Computed values

Sc6TeO12 in R-3, at 4 GPa by CHGNet 0.3.0 (machine-learned potential) → volume per atom 11.4 Å^3/atom
K2LiGaF6 in Fm-3m by vdW-DF3-opt2 → average electron effective mass 0.68 m_e